First-principles data

Ni2Co3Pd (space group P-6m2), -1.5% biaxial strain in the (11-20) plane by DFT (r2SCAN) => density of states within about 0.2 eV of the Fermi level 0.911 states/eV per atom, spin polarisation near the Fermi level -69.55 %, largest spin moment on one atom 2.034 μB, energy relative to the unstrained cell 4.949 meV/atom, mean in-plane stress, positive in tension -4.629 GPa
WN2 (space group P-6m2), -1.2% biaxial strain in the (10-10) plane by DFT-PBEsol => static permittivity 13.4